Simulation summary

perovskite compound CaTiO3, (001) film clamped to the lattice of SrMoO3, space group Pmn21, pseudocubic axes a ≤ b; r²SCAN+rVV10 (remark: this method missed its lab check; the cell is polar, so this may be a frozen ferroelectric's response; r2SCAN+rVV10 missed a lab check of how strain shifts anatase's soft mode); soft-mode frequency along the a axis: 221 cm-1; soft-mode frequency along the b axis: 221 cm-1; c-axis soft-mode frequency: 158 cm-1; soft-mode share of the a-axis lattice permittivity: 0.18; soft-mode fraction of the ionic dielectric constant along b: 0.18; soft-mode fraction of the ionic dielectric tensor component ε_ion,cc: 0.13
gas-phase dissociation tBuNHNH2 → (CH3)3CNNH2 + H, parent molecule: tert-butylhydrazine; ωB97M-V//ωB97X-D3(BJ) (remark: not checked against measurements); D_0: 3.37 eV
adsorbed OH layer on Si-terminated h-MoSi2(10-11), 1.07 nm² cell; rev-vdW-DF2 (remark: not checked against measurements; lies above a mixture of thinner and denser layers in rev-vdW-DF2); average formation energy per adsorbate with respect to H2O and H2 gases, 5.6 adsorbates/nm²: -1.05 eV
OH-covered Cu2O(100) (5.6 bridging OH per nm²), a model for native Cu oxide, H2O adsorbed on a full inhibitor layer of (dimethylamino)trimethylsilane (bound by SiMe3(NMe2) + H* → SiC3H9* + C2H7N; 2.8 per nm²), 1.43 nm² cell; rev-vdW-DF2//r²SCAN+rVV10 (remark: r2SCAN+rVV10 missed its lab check on layers' densities and losses); adsorption energy for molecular (undissociated) adsorption, negative if favorable: -0.11 eV
gaseous MoO3⁻, doublet, anion of: molybdenum trioxide; ωB97X-D3(BJ); harmonic wave number ν̃ of vibration 1 of 6 in order of increasing energy: 142 cm-1; harmonic wave number ν̃ of vibration 2 of 6 in order of increasing energy: 317 cm-1; harmonic wave number ν̃ of vibration 3 of 6 in order of increasing energy: 321 cm-1; harmonic wave number ν̃ of vibration 4 of 6 in order of increasing energy: 942 cm-1; harmonic wave number ν̃ of vibration 5 of 6 in order of increasing energy: 942 cm-1; harmonic wave number ν̃ of vibration 6 of 6 in order of increasing energy: 974 cm-1
one copper atom replacing titanium at a lattice site 4.2 Å below the terminating aluminum layer of the gamma-phase TiAl (110) surface, indices of the four-atom cell; RPBE on rescaled rev-vdW-DF2 geometries (remark: the same calculation in rev-vdW-DF2 missed its lab check on pure metals); E_sub (Cu replacing Ti, solid Cu and Ti as references): 0.49 eV
Ca–Kr pair (neutral atoms, isolated), lowest electronic state found, relative to the separate atoms; scalar-relativistic r²SCAN (remark: not checked against measurements); E_int at R = 0.6 Å: 747.6 eV; E_int at R = 0.7 Å: 468.7 eV; E_int at R = 0.8 Å: 308.6 eV; E_int at R = 0.9 Å: 206.5 eV; E_int at R = 1 Å: 138.5 eV; E_int at R = 1.1 Å: 95.32 eV
the reaction SiH2F2* → SiHF2* + H* on Ru/Si-terminated CsCl-type RuSi(110); optB88-vdW//rev-vdW-DF2 (remark: the same calculation in rev-vdW-DF2 missed its lab check; it probably has a faster way to split); activation barrier relative to the adsorbed reactant: 0.36 eV; transition-state energy referenced to the vapour-phase reactant: -1.06 eV